First-principles data

- Ba2NPSr (No. 123): PET-MAD-S 1.6+D3(BJ) (machine-learned potential) (remark: without LO-TO splitting) maximum zone-center phonon frequency (no LO-TO splitting) 220 cm⁻¹